Simulation summary

At the r²SCAN+rVV10 level, Au₃Zr₂ (P4/nmm) shows a G-modulus of 57 GPa and a tensile modulus of 154 GPa. According to r2SCAN, Ti₃SbN (Pm3̄m) has a largest site-resolved magnetic moment of 0.57 Bohr magnetons, a magnetisation μ0M of 0.46 T, an absolute spin polarisation at the Fermi level of 7 % and a min(E_non-FM) − EFM of 22 meV per magnetic atom. According to r2SCAN, Bi₃CuZr₅ (P6₃/mcm) has a formation enthalpy of -0.48 eV atom⁻¹. At the r2SCAN level, Al₄Sr (I4/mmm) shows an atomic volume of 22.2 A^3/atom.